{"formula": "Cu₂Sr₅O₈", "sg": "I4/mmm, no. 139", "xc": "r2SCAN shifted to the HSE06 gap", "refractive index at long wavelengths": 2.11, "electronic permittivity": 4.44, "refractive index at 589 nm": 2.25, "birefringence at long wavelengths": 0.376, "birefringence at 589 nm": 0.526, "onset of direct absorption at 1 per μm [eV]": 2.82}
{"formula": "NiCeRbSe₃", "sg": "Cmcm, no. 63", "xc": "r2SCAN+rVV10 shifted to the HSE06 gap", "refractive index at long wavelengths": 2.92, "electronic permittivity": 8.55, "refractive index at 589 nm": 2.64, "birefringence at long wavelengths": 0.861, "birefringence at 589 nm": 0.331, "onset of direct absorption at 1 per μm [eV]": 1.18}
{"formula": "Lu₂CsF₇", "sg": "Cmmm, no. 65", "xc": "r2SCAN shifted to the HSE06 gap", "refractive index at long wavelengths": 1.49, "electronic permittivity": 2.23, "refractive index at 589 nm": 1.50, "birefringence at long wavelengths": 0.005, "birefringence at 589 nm": 0.005, "Abbe number": 100}
{"formula": "Ag₂SiF₆", "sg": "C2/m, no. 12", "xc": "r2SCAN shifted to the HSE06 gap", "refractive index at long wavelengths": 1.54, "electronic permittivity": 2.36, "refractive index at 589 nm": 1.55, "birefringence at long wavelengths": 0.018, "birefringence at 589 nm": 0.020, "Abbe number": 71}
{"formula": "ScBiBa₂O₅", "sg": "Cmc2₁, no. 36", "xc": "r2SCAN shifted to the HSE06 gap", "refractive index at long wavelengths": 2.14, "electronic permittivity": 4.57, "refractive index at 589 nm": 2.21, "birefringence at long wavelengths": 0.081, "birefringence at 589 nm": 0.089, "Abbe number": 20}
{"formula": "AuI", "sg": "Cmme, no. 67", "xc": "r2SCAN+rVV10 shifted to the HSE06 gap", "refractive index at long wavelengths": 2.57, "electronic permittivity": 6.61, "refractive index at 589 nm": 2.79, "birefringence at long wavelengths": 0.253, "birefringence at 589 nm": 0.277, "onset of direct absorption at 1 per μm [eV]": 3.07}
{"formula": "C₄H₆AuClN₂", "sg": "P1̄, no. 2", "xc": "r2SCAN+rVV10 shifted to the HSE06 gap", "refractive index at long wavelengths": 1.83, "electronic permittivity": 3.35, "refractive index at 589 nm": 1.87, "birefringence at long wavelengths": 0.116, "birefringence at 589 nm": 0.130, "Abbe number": 28}
{"formula": "W₂TiMnLi₄O₁₂", "sg": "P1, no. 1", "xc": "r2SCAN+U shifted to the HSE06 gap", "refractive index at long wavelengths": 2.34, "electronic permittivity": 5.49, "refractive index at 589 nm": 2.47, "birefringence at long wavelengths": 0.009, "birefringence at 589 nm": 0.009, "Abbe number": 13}